Compound & Case & Method & Remark & Added area-specific resistance vs. the undoped boundary [fΩ m²] & Specific resistance [fΩ m²] & Electron reflection coefficient R (mean) [%] & Area-normalised Landauer conductance, G/A [×10¹⁵ S/m²] \\
\hline
Al at the fcc Cu Σ13(510)[001] STGB & Cu-site substitution, solute areal density 1.02 nm⁻² & LAK + Landauer transport & the same calculation in r2SCAN missed its lab check on pure metals' clean boundaries; may not be converged & 0.006 & 0.121 & 12.0 & 0.9909 \\
Cl at the Σ3 (111) symmetric tilt boundary about [1-10] in bcc Mo & Mo-site substitution, solute areal density 5.82 nm⁻² & LAK + Landauer transport & the same calculation in r2SCAN missed its lab check on pure metals' clean boundaries; the solute changed the boundary's structure; may not be converged & 0.579 & 1.39 & 61.7 & 0.4450 \\